Calculated properties

At the LAK level, the V_{Nb}⁰ defect in cubic ordered Ta0.25Nb0.75C (Pm-3m) (32-site supercell, all Δμ = 0 relative to the elemental phases) (remark: doubtful: it includes the strain energy of another functional's geometry) shows a formation energy of 3.7 eV.
According to OFR2, the Pt_{i}⁰ defect in 1T-PtSe2 (supercell size: 27 atoms, chemical potential limit: Se-rich) (remark: doubtful: it includes the strain energy of another functional's geometry) has a formation energy of 3.1 eV.